Simulation summary

[DFT (PBEsol)] Pt-Ni-Al compound Pt3Ni2Al in No. 65, (010) surface plane, film 5.8 angstroms in thickness: total magnetic moment per atom = 0.27 Bohr magnetons per atom